Q: What does r2SCAN give for a Hg-on-Au substitution (HgAu) (12-fold site) in Cu2Au7 [P-62m] (1 in 21)?
A: The cell parameter a is 7.747 Å, the c-axis length is 2.867 Å, the ⟨d⟩ from the doped site to its 12 NNs is 2.896 Å and the atomic volume change ΔΩ/Ω_0 is 0.760 %.

Q: What does r2SCAN+rVV10 give for SnRhZrLi (110) [F-43m] (4.5 Å film)?
A: The electron affinity is 2.91 eV.

Task: estimate the HSE06 result for the (100) surface plane of CsO3 (caesium ozonide) [P2_1/c] (11.6 Å film).
Answer: electron affinity 3.67 eV

Q: What does r2SCAN+SOC give for Hf substituting for Ta in TiTaMoAl [P4mm] (1 in 8)?
A: The D(E) averaged from about 0.4 eV below to about 0.4 eV above E_F is 0.535 states/eV per atom.

Q: What does HSEsol give for AuNiPt4 [P4/mmm]?
A: The D(E) averaged from about 0.2 eV below to about 0.2 eV above E_F is 0.471 states/eV per atom and the highest spin moment of any atom is 1.292 μ_B.

Task: estimate the r2SCAN-L result for a slab model of the (001) surface of Sc2Y3 (about 8 Å thick ({11-21} on the underlying hexagonal axes), with La for the outermost Sc).
Answer: computed band gap E_g 0.00 eV

Q: What does MACE-MPA-0 (machine-learned potential) give for HgZn2CdSTe3 [Amm2]?
A: The transverse acoustic velocity v_T in polycrystalline form is 1.696 km/s and the θ_D from elastic constants is 181.1 K.

Q: What does r2SCAN give for a neutral Ag vacancy in NiAgIn4 [P4/mmm] (24-atom cell, from the pure elements)?
A: The defect formation energy is 0.54 eV.